Simulation summary

crystal & space group & theory & enthalpy of formation [eV/atom] \\
\hline
Zr2SnC MAX phase & - & r²SCAN & -0.88 \\
rhombohedral MgMnN2 & R-3m & r²SCAN & -0.85 \\
trigonal Li2CeN2 & P-3m1 & r²SCAN & -1.12 \\
orthorhombic Cu2O3 & Fdd2 & r²SCAN & -0.55 \\
orthorhombic CsNa2BO3 & Pmmn & r²SCAN & -2.13 \\
tetragonal Zr4NbC5 & I4/mmm & r²SCAN & -0.93 \\
monoclinic CaLa2B10O19 & C2 & r²SCAN & -2.93 \\
trigonal Co2AlSi2 & P-3m1 & r²SCAN & -0.45 \\
Sc2Ti2O7 & C2/m & r²SCAN & -3.56 \\
Hg3ZnS4 & P-43m & r2SCAN+rVV10 & -0.38 \\
CaBiO3 & R3 & r²SCAN & -2.00 \\
hexagonal CsMnI3 & P6_3/mmc & r2SCAN+U+rVV10 & -1.26 \\
ZnCoON & P4/nmm & r²SCAN & -0.46 \\
monoclinic Cs2SnSe3 & C2/m & r2SCAN+rVV10 & -1.11 \\
cubic EuPtSi & P2_13 & r²SCAN & -1.14 \\
rhombohedral Zn2FeCr3O8 & R-3m & r2SCAN+U & -2.12 \\
hexagonal WMoSe3S & P-6m2 & r2SCAN+rVV10 & -0.75 \\
trigonal CdSb2O6 & P-31m & r²SCAN & -1.54 \\
tetragonal GaTiTaO6 & P4_2nm & r²SCAN & -2.88 \\
cubic Ag3Zn4F12 & Im-3 & r²SCAN & -2.08 \\
SbO(SO4) & P-1 & r²SCAN & -1.29 \\
tetragonal Sr3CoON2 & P4/mmm & r²SCAN & -1.33 \\
rhombohedral KSbO3 & R-3 & r²SCAN & -1.78 \\
trigonal Ca2MgO3 & P-3m1 & r²SCAN & -3.06 \\